According to r2SCAN meta-GGA, the 193Ir Mössbauer spectrum of InGaIrO6 (space group P-31c) has an Ir quadrupole splitting of 0.71 mm/s, an electric field gradient (EFG) V_zz at iridium nuclei of 4.60 ×10²¹ V/m² and an Ir quadrupolar asymmetry parameter η_Q of 0.12.
According to G0W0@r²SCAN, plus r²SCAN's shift by spin-orbit coupling, Ba2V2Te2O11 (space group P21/m) (on the r2SCAN structure) has a calculated direct band gap of 5.19 eV.
According to r2SCAN meta-GGA, tetragonal RaFeAsO (space group P4/nmm) has a 3d orbital population per Fe atom (occupied states) of 6.6, a centre of gravity of the occupied Fe 3d states with respect to the Fermi energy of -3.28 eV, a 4s orbital population per As atom (occupied states) of 1.8, a centre of gravity of the occupied As 4s states with respect to the Fermi energy of -11.13 eV, a 4p orbital population per As atom (occupied states) of 4.1 and a centre of gravity of the occupied As 4p states with respect to the Fermi energy of -2.97 eV.
According to HSE06 hybrid DFT, an O dopant on a P site in monoclinic CdP4 (space group P21/c) (atomic position 4e: 0.26, 0.21, 0.75) has a (+/−) level relative to the valence band maximum of 0.34 eV and a (+/−) level's depth below the conduction band minimum of 0.69 eV.